| formula | symmetry | system | theory | remark | surface energy σ [J/m²] |
|---|---|---|---|---|---|
| Ga4AlPAs4 | Imm2 | (100) surface, 4.0 Å film | GGA-PBEsol | - | 0.6 |
| B20 CoSi | P213 | (001) surface, 4.4 Å film | LDA | doubtful: it includes the strain energy of another functional's geometry | 2.3 |
| L10 NiCu (101) | - | 8.0 Å thick layer | LDA | - | 2.1 |
| Ru$_{4}$Co$_{3}$ (11-20) | No. 166 | 3.9 Å thick layer | GGA-PBEsol | - | 3.0 |
| IrNi$_{3}$ (11-20) | No. 166 | 6.5 Å thick layer | r2SCAN+rVV10 | doubtful: it includes the strain energy of another functional's geometry | 2.8 |
| WTiC$_{2}$ (10-10) | No. 166 | 4.4 Å thick layer | GGA-PBEsol | doubtful: it includes the strain energy of another functional's geometry | 3.9 |
| ordered Ba$_{0.5}$Sr$_{0.5}$Si$_{2}$ (110) | No. 20 | 13.3 Å thick layer | r2SCAN+SOC | doubtful: it includes the strain energy of another functional's geometry | 0.9 |
| ordered Ta$_{0.5}$Nb$_{1.5}$VC$_{3}$ (100) | No. 12 | 13.8 Å thick layer | SevenNet-0 (machine-learned potential) | - | 2.6 |
| CsF₄Sc(100) | I4̄m2, #119 | 8.1 Å thick film | GGA-PBE | doubtful: it includes the strain energy of another functional's geometry | -0.1 |
| TiSi (010) | No. 65 | 4.1 Å thick layer | PET-OMat-S (machine-learned potential) | - | 1.0 |
| HfTi$_{2}$NbN$_{4}$ (010) | No. 12 | 7.6 Å thick layer | PET-OMat-S (machine-learned potential) | - | 2.4 |
| BaSrRuO$_{4}$ (100) | No. 107 | 5.8 Å thick layer | PW91 | doubtful: it includes the strain energy of another functional's geometry | 1.0 |
| Cr$_{2}$SbTe (11-20) | No. 187 | 8.0 Å thick layer | MACE-MPA-0 (machine-learned potential) | - | 0.7 |
| ordered KBa$_{1.5}$Sr$_{1.5}$ (11-20) | No. 160 | 3.5 Å thick layer | GGA-PBE | - | 0.3 |
| In$_{3}$PAs$_{2}$ (100) | No. 119 | 8.5 Å thick layer | PET-OMat-S (machine-learned potential) | - | 0.5 |
| ordered Hg$_{0.4}$Zn$_{0.6}$S$_{0.8}$Se$_{0.2}$ (11-20) | No. 160 | 7.9 Å thick layer | GGA-PBEsol | - | 0.3 |
| Li$_{2}$GeWO$_{6}$ (11-20) | No. 148 | 10.1 Å thick layer | GGA-PBE | - | 0.9 |
| ordered AlP$_{0.4}$As$_{0.6}$ (11-20) | No. 160 | 6.0 Å thick layer | PBE+D4 | doubtful: it includes the strain energy of another functional's geometry | 1.1 |
| ordered Sn$_{0.2}$Ge$_{0.8}$Se$_{0.2}$Te$_{0.8}$ (11-20) | No. 160 | 4.2 Å thick layer | LDA | doubtful: it includes the strain energy of another functional's geometry | 0.4 |
| NiAs-type CrTe (10-10) | - | 3.6 Å thick layer | CHGNet 0.3.0 (machine-learned potential) | - | 0.4 |
| Ni$_{2}$Al$_{5}$ (110) | No. 12 | 10.6 Å thick layer | GGA-PBEsol | - | 1.5 |
| AgCuS2 | P21/c | (010) surface, 4.8 Å film | PBE+D3(BJ) | doubtful: it includes the strain energy of another functional's geometry | 0.8 |
| HfTiO4 | C2/m | (100) surface, 12.1 Å film | MACE-MPA-0 (machine-learned potential) | - | 0.7 |
| Cs$_{2}$AuCuO$_{2}$ (010) | No. 12 | 8.7 Å thick layer | PBEsol+U | doubtful: it includes the strain energy of another functional's geometry | 0.3 |
| AuCuSn$_{2}$ (11-20) | No. 164 | 6.5 Å thick layer | PET-OMat-S (machine-learned potential) | - | 0.7 |
| cubic CdTe (110) | No. 216 | 7.0 Å thick layer | revPBE | doubtful: it includes the strain energy of another functional's geometry | 0.1 |
| RuGeO4 | Cmmm | (010) surface, 6.3 Å film | SevenNet-l3i5 (machine-learned potential) | - | 0.9 |
| InGaBi2 | P-4m2 | (001) surface, 14.4 Å film | PET-OMat-S (machine-learned potential) | - | 0.2 |
| ordered SnS$_{0.5}$Se$_{0.5}$ (100) | No. 31 | 4.1 Å thick layer | MACE-MPA-0 (machine-learned potential) | - | 0.2 |
| ordered Ta$_{0.5}$Nb$_{0.5}$As$_{2}$ (010) | No. 8 | 6.7 Å thick layer | MACE-MPA-0 (machine-learned potential) | - | 1.6 |
| antifluorite Li2Se | Fm-3m | (110) surface, 4.3 Å film | r²SCAN | - | 0.5 |
| NiB | Cmcm | (100) surface, 7.2 Å film | GGA-PBEsol | - | 2.7 |